Simulation summary

DFT-r2SCAN predicts that Nb4PdAg (#65) (lattice parameters set to Zr4PdAg values) has a lowest zone-center optical phonon frequency (negative if imaginary) of -194.9 cm⁻¹. DFT-r2SCAN gives MgBe5S2Te4 (#156) (uniaxial [0001] strain of -3%) a lowest zone-center optical phonon frequency (negative if imaginary) of 29.19 cm⁻¹. DFT-PBEsol gives SrTeO4 (#13) a lowest zone-center optical phonon frequency (negative if imaginary) of 47.82 cm⁻¹, an orientationally averaged electronic relative permittivity εr,∞ of 3.787 and a direction-averaged n(0) of 1.946. rVV10 predicts that GaPSe4 (P-42c) has a lowest zone-center optical phonon frequency (negative if imaginary) of 41.69 cm⁻¹. DFT-PBEsol gives ordered In0.25Al0.75P0.75As0.25 (#156) (lattice parameters set to InAl3P3Sb values) a lowest zone-center optical phonon frequency (negative if imaginary) of 57.46 cm⁻¹. PET-OMAD-S (machine-learned potential) gives ordered SnS0.2Se0.6Te0.2 (#160) a lowest zone-center optical phonon frequency (negative if imaginary) of 24.04 cm⁻¹. GFN1-xTB (tight binding) gives ordered AlP0.6As0.4 (#119) a lowest zone-center optical phonon frequency (negative if imaginary) of 63.92 cm⁻¹. r2SCAN+rVV10 gives Zr3SSeTe4 (P3m1) (-2% biaxial strain in the (0001) plane) a lowest zone-center optical phonon frequency (negative if imaginary) of 19.50 cm⁻¹.